GaN, Ge at the Ga position next to Mn at the Ga position, charge 0, spin 5/2, about C1 symmetry, nucleus: Ga with 4 N at 1.91 to 1.96 Å, 3.17 Å from the atom with the most spin | PBEsol on HSE06 geometries | e²qQ/h for ⁶⁹Ga: -10.5 MHz | N↑ − N↓ in the atom's Voronoi cell: 0.015 electrons
monoclinic Ga<sub>2</sub>O<sub>3</sub>, C at the O position next to Mg at the Ga position, charge +2, spin 1/2, on the O site with 3 Ga at a mean 1.91 Å and the Ga site with 6 O at a mean 2.00 Å, about C1 symmetry, nucleus: Ga with 5 O at 1.88 to 2.05 Å, 2.49 Å from the atom with the most spin | hybrid DFT (HSE06) | e²qQ/h for ⁶⁹Ga: 26.1 MHz | η: 0.28 | N↑ − N↓ in the atom's Voronoi cell: 0.026 electrons | s-projected spin magnetization within the atom's PAW sphere: -0.002 electrons | l = 1 component of the spin population in the atom's PAW sphere: 0.004 electrons | integrated d spin density inside the atomic PAW sphere: 0.009 electrons